Calculated properties

With r2SCAN+rVV10 with HSE06 band edges, we obtain for phosphorene on GaTe an electron barrier from the lower sheet into the upper of -0.239 eV. Calculations on a Mo0.5W0.5Te2/MoS2 heterobilayer with r2SCAN+rVV10 with HSE06 band edges yield an electron barrier from the lower sheet into the upper of 0.470 eV. With r2SCAN+rVV10 with HSE06 band edges, we obtain for a ZrSe2/PtSeS heterobilayer an electron barrier from the lower sheet into the upper of -0.324 eV. With r2SCAN+rVV10 with HSE06 band edges, we obtain for a HfNI/WS2 heterobilayer an electron barrier from the lower sheet into the upper of -0.0675 eV. With r2SCAN+rVV10 with HSE06 band edges, we obtain for a CaI2/PbI2 heterobilayer an electron barrier from the lower sheet into the upper of 1.82 eV. With r2SCAN+rVV10 with HSE06 band edges, we obtain for a SnSe2/WTe2 heterobilayer (remark: unreliable, as it has next to no gap) an electron barrier from the lower sheet into the upper of -1.15 eV. With r2SCAN+rVV10 with HSE06 band edges, we obtain for CdCl2 on Mo0.5W0.5Te2 an electron barrier from the lower sheet into the upper of 0.0756 eV. With r2SCAN+rVV10 with HSE06 band edges, we obtain for a ZrSeS/ZrSe2 heterobilayer an electron barrier from the lower sheet into the upper of 0.0483 eV. With r2SCAN+rVV10 with HSE06 band edges, we obtain for a ZrNI/SnS heterobilayer an electron barrier from the lower sheet into the upper of -1.30 eV. With r2SCAN+rVV10 with HSE06 band edges, we obtain for an InOBr/TiNBr heterobilayer an electron barrier from the lower sheet into the upper of 1.03 eV. Calculations on a CaFI/BiITe heterobilayer with r2SCAN+rVV10 with HSE06 band edges yield an electron barrier from the lower sheet into the upper of 2.80 eV. With r2SCAN+rVV10 with HSE06 band edges, we obtain for a BiClTe/InSe heterobilayer an electron barrier from the lower sheet into the upper of -0.387 eV. Calculations on a SnSe2/MoS2 heterobilayer with r2SCAN+rVV10 with HSE06 band edges yield an electron barrier from the lower sheet into the upper of -0.893 eV. With r2SCAN+rVV10 with HSE06 band edges, we obtain for an In2Se3-oct/SnS heterobilayer (remark: unreliable, as it has next to no gap) an electron barrier from the lower sheet into the upper of -1.70 eV. With r2SCAN+rVV10 with HSE06 band edges, we obtain for an antimonene/WS2 heterobilayer an electron barrier from the lower sheet into the upper of 0.373 eV. With r2SCAN+rVV10 with HSE06 band edges, we obtain for a CaFI/WTeSe heterobilayer an electron barrier from the lower sheet into the upper of 2.09 eV. Calculations on a MgAl2Se4/phosphorene heterobilayer with r2SCAN+rVV10 with HSE06 band edges yield an electron barrier from the lower sheet into the upper of 0.553 eV. With r2SCAN+rVV10 with HSE06 band edges, we obtain for a WS2/WSTe heterobilayer an electron barrier from the lower sheet into the upper of -0.782 eV. With r2SCAN+rVV10 with HSE06 band edges, we obtain for MgI2 on Bi2Te2S an electron barrier from the lower sheet into the upper of 2.38 eV. With r2SCAN+rVV10 with HSE06 band edges, we obtain for a MoTeSe/MoSTe heterobilayer an electron barrier from the lower sheet into the upper of -0.825 eV. Calculations on GaS on PtTeS with r2SCAN+rVV10 with HSE06 band edges yield an electron barrier from the lower sheet into the upper of 1.67 eV. Calculations on a ZrSe2/InSe heterobilayer with r2SCAN+rVV10 with HSE06 band edges yield an electron barrier from the lower sheet into the upper of -0.827 eV. Calculations on a Sb2Te3/HfNBr heterobilayer with r2SCAN+rVV10 with HSE06 band edges yield an electron barrier from the lower sheet into the upper of -0.419 eV. With r2SCAN+rVV10 with HSE06 band edges, we obtain for a BN/PbFI heterobilayer an electron barrier from the lower sheet into the upper of 3.10 eV. With r2SCAN+rVV10 with HSE06 band edges, we obtain for a WSSe/WTeSe heterobilayer an electron barrier from the lower sheet into the upper of 0.567 eV. Calculations on a PtTeSe/PtSTe heterobilayer with r2SCAN+rVV10 with HSE06 band edges yield an electron barrier from the lower sheet into the upper of -0.523 eV. With r2SCAN+rVV10 with HSE06 band edges, we obtain for a LaOCl/TiNBr heterobilayer an electron barrier from the lower sheet into the upper of 3.20 eV. Calculations on a SnO/HfS3 heterobilayer with r2SCAN+rVV10 with HSE06 band edges yield an electron barrier from the lower sheet into the upper of 2.44 eV. With r2SCAN+rVV10 with HSE06 band edges, we obtain for an YOI/InSe heterobilayer an electron barrier from the lower sheet into the upper of 1.65 eV. Calculations on a SrFI/HfSSe heterobilayer with r2SCAN+rVV10 with HSE06 band edges yield an electron barrier from the lower sheet into the upper of 3.00 eV. Calculations on a MgI2/ZrS2 heterobilayer with r2SCAN+rVV10 with HSE06 band edges yield an electron barrier from the lower sheet into the upper of 2.49 eV. Calculations on a BN/MgPSe3 heterobilayer with r2SCAN+rVV10 with HSE06 band edges yield an electron barrier from the lower sheet into the upper of 2.49 eV.